{"formula": "gas-phase reaction RuCp2 + Si(CH3)(OSiH3)3 → Ru(CH3)Cp + Si(OSiH3)3(cyclo[CHCHCHCHCH])", "case": "second reactant: a molecular model of a methyl; surface modeled: a low-k organosilicate", "xc": "ωB97M-V//ωB97X-D3(BJ)", "remark": "not checked against measurements", "298 K reaction enthalpy [kJ/mol]": 363.0, "ΔG_rxn (100 °C, 1 bar) [kJ/mol]": 345.1, "ΔG_rxn (200 °C, 1 bar) [kJ/mol]": 340.5, "ΔG_rxn (300 °C, 1 bar) [kJ/mol]": 335.9, "ΔG_rxn (400 °C, 1 bar) [kJ/mol]": 331.3}